compound & symmetry & system & functional & remark & result \\
\hline
Y3Pd4 & R-3 & +4.5% uniaxial strain along [0001], other dimensions held & DFT-r2SCAN & - & mean distance to the nearest neighbour 2.873 Å; shortest distance from Y to its first shell of neighbours 2.860 Å; longest distance from Y to its first shell of neighbours 3.523 Å \\
VSnSe4 & P-3m1, #164 & - & WC & doubtful: it includes the strain energy of another functional's geometry & energy of formation -0.5 eV/atom \\
BiMn7O12 & Cm & - & PBE+U & - & largest spin moment on one atom 4.040 μB \\
Mg2CdZn5Se8 & R3m, #160 & - & DFT-PBEsol & - & mean electron mass 0.11 m_e \\
Fe3CoNi & Fmm2, #42 & - & PET-OMat-S (machine-learned potential) & - & shear modulus (Hill average) 60.23 GPa; Young's modulus (Hill average) 161.6 GPa \\
NiCuSn & P3m1 & - & SevenNet-0 (machine-learned potential) & - & energy of formation 0.1 eV/atom \\
Pt2Mo-type VNi2 & Immm & -0.5% biaxial strain in the (100) plane & MS2 & doubtful: the average over energy may be far from the value at the Fermi level itself, and can even change the other way & density of states within about 0.2 eV of the Fermi level 0.848 states/eV per atom \\
WC-type niobium(III) nitride & - & uniaxial [0001] strain of +2%, laterally clamped & PET-MAD-S 1.6 (machine-learned potential) & - & energy relative to the unstrained cell 8.864 meV/atom; uniaxial stress, positive in tension 13.27 GPa \\
Al3NPAs & P3m1, #156 & -1.5% [0001] uniaxial strain & DFT-PBE & - & energy relative to the unstrained cell 1.773 meV/atom; uniaxial stress, positive in tension -2.265 GPa \\
delta2-molybdenum mononitride & - & - & DFT-r2SCAN & - & density of states within about 0.2 eV of the Fermi level 0.443 states/eV per atom; mean Fermi velocity 7.304 10⁵ m/s \\
Ge2SbBiTe5 & P3m1, #156 & - & r²SCAN+rVV10 & - & energy of formation -0.1 eV/atom \\
WMo2ReS8 & P3m1, #156 & (0001)-plane biaxial strain: -1% & PBE+D3(BJ) & - & density of states within about 0.4 eV of the Fermi level 0.245 states/eV per atom; largest spin moment on one atom 0.000 μB; energy relative to the unstrained cell 2.450 meV/atom; mean in-plane stress, positive in tension -2.113 GPa \\